DFT results

Within transition-state theory on r²SCAN+rVV10, the reaction Mo(PhEt)2 → C16H19Mo* + H* (by C-H scission, on the surface's metal atoms; Mo(PhEt)2 = bis(ethylbenzene)molybdenum) at a full inhibitor layer of butanethiol (bound by BuSH → C4H9S* + ½ H2; 5.6 per nm²) on TiN(100) (clean surface) (cell footprint 1.78 nm², gas pressure set to 10 Pa) (remark: not checked against measurements; a structure isn't fully relaxed; from a constrained structure, not a true saddle; the inhibitors move aside, over an unknown barrier; the reference layer relaxed to a lower form; with estimated vibrations) is found to have a log10 of the reaction probability per collision (250 °C) of -43.6.
The reaction Mo(PhEt)2 → C16H19Mo* + H* (by C-H scission; Mo(PhEt)2 = bis(ethylbenzene)molybdenum) at a full inhibitor layer of aniline (bound by aniline → C6H6N* + ½ H2; 2.0 per nm²) on W(110) (clean surface) (cell footprint 1.48 nm², gas pressure set to 10 Pa) was studied in transition-state theory on optB88-vdW//r²SCAN+rVV10 (remark: not checked against measurements; a structure isn't fully relaxed; with estimated vibrations), where its log10 of the reaction probability per collision (250 °C) equals 0.0.
Within transition-state theory on optB88-vdW//r²SCAN+rVV10, the reaction MoO2Cl2 → MoO2Cl* + Cl* at a full inhibitor layer of isopropanol (bound by iPrOH → C3H7O* + ½ H2; 3.9 per nm²), less one molecule per cell, on bare Mo(110) (1.54 nm² cell, gas at 10 Pa) (remark: not checked against measurements; an upper limit; with estimated vibrations) is found to have a log10 of the reaction probability per collision (400 °C) of 0.0.
Within transition-state theory on optB88-vdW//r²SCAN+rVV10, the reaction O-H* + Hf(NMe2)4 → O-Hf(NMe2)3* + HNMe2 (Hf(NMe2)4 = tetrakis(dimethylamido)hafnium) at a full inhibitor layer of bis(dimethylamino)dimethylsilane (bound by SiMe2(NMe2)2 + H* → SiC4H12N* + C2H7N; 1.8 per nm²), less one molecule per cell, on amorphous Al2O3 with 7.2 OH per nm² (1.11 nm² cell, gas at 10 Pa) (remark: not checked against measurements; one patch of a glass that a learned potential made; the slab has a lower form; with estimated vibrations) is found to have a log10 of the reaction probability per collision (250 °C) of 0.0.
Within transition-state theory on rev-vdW-DF2//r²SCAN+rVV10, the reaction [C2H5O]* + Hf(OtBu)4 → OtBu* + [C2H5O]Hf(OtBu)3 (Hf(OtBu)4 = tetrakis(tert-butoxo)hafnium) at a full inhibitor layer of ethanol (bound by EtOH + OH* → C2H5O* + H2O; 5.9 per nm²) on amorphous HfO2 with 6.7 OH/nm² (cell footprint 1.19 nm², gas pressure set to 10 Pa) (remark: not checked against measurements; from a constrained structure, not a true saddle; one patch of a glass that a learned potential made; the constraint may raise the top; with estimated vibrations) is found to have a log10 of the reaction probability per collision (250 °C) of -33.6.